r2SCAN+U+rVV10 predicts that CsNiRuBr6 [P312] has an energy above the convex hull of 70 meV per atom and a calculated density of 4.27 g/cm3. r2SCAN+rVV10 gives K2Na2HgSb2 [R-3m] a formation enthalpy of -0.46 eV atom⁻¹. r2SCAN+rVV10 predicts that C10H11Cl2NO2 [Pc] has a C 2p electron count per atom (filled states) of 2.8, a band center ε_2p − E_VBM of occupied C states of -4.60 eV, a H 1s electron count per atom (filled states) of 0.7, a band center ε_1s − E_VBM of occupied H states of -5.01 eV, an O 2p electron count per atom (filled states) of 4.3 and a band center ε_2p − E_VBM of occupied O states of -3.92 eV. DFT-r2SCAN gives Zr4RhGe [I422] (remark: metallic, and in good metals electrons carry most of the heat) a Wiedemann–Franz electronic thermal conductivity at 300 K of 7.2 W m-1 K-1, a K/μ of 3.63, a P-wave velocity V_P of 4.85 km/s, a sound velocity v_T (shear mode) of 2.18 km/s, an average sound speed v_avg of 2.46 km/s, a characteristic Debye temperature Θ of 270 K and a κ_L,min of 0.70 W m-1 K-1. DFT-r2SCAN gives Ti6IrZn [Amm2] a Ti 3d electron count per atom (filled states) of 3.0, a normalized first moment of the occupied Ti 3d projected density of states about E_F of -1.39 eV, an Ir 5d electron count per atom (filled states) of 8.0, a normalized first moment of the occupied Ir 5d projected density of states about E_F of -3.38 eV, a Zn 3d electron count per atom (filled states) of 9.9 and a normalized first moment of the occupied Zn 3d projected density of states about E_F of -7.19 eV. r2SCAN+rVV10 gives LuCl3 (lutetium(III) chloride) [C2/m] a theoretical VBM–CBM gap of 5.19 eV. r2SCAN+rVV10 gives Ba6AsS4 [Cmcm] a g(E_F) of 0.18 per eV per atom. DFT-r2SCAN predicts that Ca5AgGa4 [P4/mmm] has a L* value of 84, a redness (a*) of 2, a b* value of 12 and a CIELAB chroma C* of 12.